hexagonal Pt-Au compound Pt5Au (P-62m) by r²SCAN => V/N 15.7 Å3/atom
Ta2Ru2RhCo3 (C2/m) by LDA => enthalpy of formation -0.27 eV atom⁻¹
BaSr2Zn (P4mm) by PET-OMAD-S (machine-learned potential) => enthalpy of formation -0.07 eV atom⁻¹
trigonal CrGa2S4 (chromium gallium sulfide) (P-3m1), +1.5% biaxial strain parallel to (0001), zero out-of-plane strain by r²SCAN+rVV10 => wavenumber of the lowest-lying optical phonon at the Brillouin zone centre (negative if imaginary) -265.7 cm^-1
tetragonal Ti-Zn-Al compound Ti3ZnAl2 (P4/mmm) by MACE-MPA-0 (machine-learned potential) => bulk modulus B_0 123 GPa
CsKBrI (R3m) by AFQMC => cohesive energy (E_coh) 2.961 eV atom⁻¹
RhPd3Zn4 (P4/mmm) by PET-OMat-S (machine-learned potential) => G_Hill 50.35 GPa, VRH Young's modulus 135.5 GPa, stiffness matrix element C11 238.1 GPa, stiffness matrix element C12 70.74 GPa, stiffness matrix element C13 130.7 GPa, stiffness matrix element C33 175.2 GPa
monoclinic CuAuS4Cl2 (C2) by SevenNet-0+D3(BJ) (machine-learned potential) => highest zone-center phonon frequency of the computed cell 471.9 cm^-1, E_mix (ref. AuS2Cl and CuS2Cl, both C2221) 7.156 meV/atom
hexagonal CSi3 (P-6m2), (0001)-plane biaxial strain: +2.25% by PBEsol (remark: without LO-TO splitting) => highest phonon wavenumber at q = 0 (without LO–TO splitting) 744 cm^-1
GeZr2O6 (Cm) by SevenNet-l3i5 (machine-learned potential) => G_Hill 46.72 GPa, VRH Young's modulus 126.0 GPa, Poisson's ratio (Hill) 0.349, polycrystalline longitudinal sound velocity 6.362 km s⁻¹, isotropic aggregate V_S 3.064 km s⁻¹, Debye characteristic temperature from elastic data 435.9 K
rhombohedral In3Al2As4Sb (R3m) by r²SCAN+SOC => enthalpy of formation -0.40 eV atom⁻¹
tetragonal MgAl2GeN4 (I-42m) by r²SCANh => calculated minimum direct band gap 4.676 eV